crystal  symmetry  case  method  remark  result
intermetallic MgLaSn  Fmmm, no. 69  -  r2SCAN meta-GGA  -  a 6.478 Å; unit-cell edge length b 6.479 Å; c-axis length 16.58 Å; calculated density 5.381 g/cm³; mean nearest-neighbor separation 3.189 Å; mean bond length at the Mg site for 12-fold coordination 3.315 Å
scandium sulfide (Sc5S7)  C2/m, no. 12  V_{Sc}[0] (site 1 of 3), 36-atom cell  r2SCAN+D3(BJ)  -  mean density of states in a window of roughly ±0.4 eV centred on EF 0.018 states/eV per atom
ordered SnSe0.25S0.75Te  Cm, no. 8  -  HSEsol  -  theoretical band gap Eg 0.0 eV
BC3K2N3  Fdd2, no. 43  (0 1 0) slab, 10.0 Å film  DFT (PBEsol)  -  theoretical band gap Eg 2.3 eV
NbCuSe2  P63mc  neutral H interstitial, 32-atom cell, from the pure elements  DFT (PBEsol)  -  formation energy 0.5 eV
cesium palladium hydride (Cs2PdH2)  Pnnm, no. 58  (0 0 1) slab, 10.8 Å film  DFT (PBEsol)  -  surface energy γ 0.2 J m-2
intermetallic Mg4PdAu2  R-3m, no. 166  (0001) slab, 14.6 Å film  DFT (PBEsol)  -  theoretical band gap Eg 0.0 eV
B20 CoSi  P213  W substituting for Co, 1 in 16  r2SCAN meta-GGA  -  substitutional energy 2.4 eV
brannerite O6Ti2U  -  (0 1 0) slab, 5.6 Å film  EV93  doubtful  work function Φ 3.1 eV
intermetallic ZrRhPdAl  I-4m2, no. 119  -  SCAN+rVV10  -  theoretical band gap Eg 0.0 eV
AsSc3Te  P2_1/m, no. 11  (0 1 0) slab, 3.9 Å film  TM  -  mean density of states in a window of roughly ±0.2 eV centred on EF 1.075 states/eV per atom
As2O8SrZr  C2/m, no. 12  -  PBE0-1/3  -  GH 37.26 GPa; Young's modulus E in the Hill approximation 91.49 GPa; isotropic Poisson ratio (VRH) 0.228; longitudinal sound velocity vl (polycrystalline) 5.025 km s⁻¹; shear sound speed (polycrystalline) 2.983 km s⁻¹; Debye temperature (elastic) 398.0 K
SrCu2In5  C2/m  -  r2SCAN meta-GGA  -  min. internuclear distance 2.615 Å
hafnium silicide (Hf5Si3)  P6_3/mcm, no. 193  Cu_{Si}, 1 in 12  r2SCAN meta-GGA  -  mean density of states in a window of roughly ±0.4 eV centred on EF 0.474 states/eV per atom
strontium palladium silicide (SrPd4Si)  Pmma, no. 51  -  GAM  -  mean density of states in a window of roughly ±0.4 eV centred on EF 0.337 states/eV per atom
ordered TaW0.5Mo0.5S4  P3m1, no. 156  Se_{S} (site 6 of 8), 1 in 32  HSE06+D3(BJ)  doubtful: the cells may differ in a second way, such as a distortion that only some of them made, so their differences needn't come from the stated change  mean density of states in a window of roughly ±0.4 eV centred on EF 0.252 states/eV per atom